Simulation summary

formula & system & theory & remark & binding energy versus interstitial H 6.9 Å into amorphous InGaZn₄O₇, positive if bound, p-type limit with E_F at the a-InGaZn₄O₇ VBM [eV] & binding energy of H relative to interstitial H at 6.9 Å into the amorphous InGaZn₄O₇, positive for bound, E_F at the a-InGaZn₄O₇ midgap [eV] & binding energy of H relative to interstitial H at 6.9 Å into the amorphous InGaZn₄O₇, positive for bound, E_F at the a-InGaZn₄O₇ CBM [eV] \\
\hline
tin on the zinc site with added hydrogen near the interface of a-Al₂O₃ on a-InGaZn₄O₇ & 2.3 angstroms inside the InGaZn₄O₇ (amorphous) from interface 1 & HSE06 & one site in one model; not checked against measurements & -0.70 & -0.70 & -0.70 \\